Calculated properties

At the DFT (r2SCAN) level, Pd4Pt2In [C2/m, No. 12] shows a shear modulus of 57.4 GPa, a Young's modulus of 157 GPa, a Poisson's coefficient ν of 0.37, a theoretical density of 14.2 g cm⁻³, a bulk modulus −V(∂P/∂V) of 194 GPa and an elastic anisotropy index Aᵁ of 1.2.
According to r2SCAN+rVV10, C28H22N4O2 [P-1, No. 2] has a shear modulus of 4.9 GPa, a Young's modulus of 13.1 GPa, a Poisson's coefficient ν of 0.33, a theoretical density of 1.40 g cm⁻³, a bulk modulus −V(∂P/∂V) of 11.6 GPa and an elastic anisotropy index Aᵁ of 13.
According to DFT (r2SCAN), ScZn2Si2 [C2/m, No. 12] has a shear modulus of 48.5 GPa, a Young's modulus of 123 GPa, a Poisson's coefficient ν of 0.27, a theoretical density of 4.58 g cm⁻³, a bulk modulus −V(∂P/∂V) of 81.4 GPa and an elastic anisotropy index Aᵁ of 1.2.
According to DFT (r2SCAN), Zr5Rh4Zn [P4/mmm, No. 123] has a shear modulus of 39.3 GPa, a Young's modulus of 109 GPa, a Poisson's coefficient ν of 0.39, a theoretical density of 8.71 g cm⁻³, a bulk modulus −V(∂P/∂V) of 159 GPa and an elastic anisotropy index Aᵁ of 0.18.